GaN, Au dopant on a Ga site (AuGa), charge +1, spin 3/2, about C3v symmetry, nucleus: Ga with 4 N at 1.93 to 1.96 Å, 3.25 Å from the atom with the most spin, mean of 3 alike by HSE (remark: the isotropic part lacks core polarization) → smallest-magnitude principal value of the ⁶⁹Ga hyperfine tensor -15.2 MHz, intermediate-magnitude principal value of the ⁶⁹Ga hyperfine tensor -17.5 MHz, ⁶⁹Ga principal hyperfine coupling constant (largest in magnitude) -18.1 MHz
β-Ga2O3 (space group C2/m, no. 12), Sn-vacancy pair (SnGa–VGa), charge 0, spin 1, on the Ga site with 4 O at a mean 1.84 Å and the Ga site with 4 O at a mean 1.84 Å, about C2h symmetry, nucleus: Ga with 4 O at 1.83 to 1.88 Å, 3.27 Å from the atom with the most spin, mean of 4 alike by HSE (remark: the isotropic part lacks core polarization) → smallest-magnitude principal value of the ⁶⁹Ga hyperfine tensor -1.05 MHz, intermediate-magnitude principal value of the ⁶⁹Ga hyperfine tensor -1.61 MHz, ⁶⁹Ga principal hyperfine coupling constant (largest in magnitude) -1.69 MHz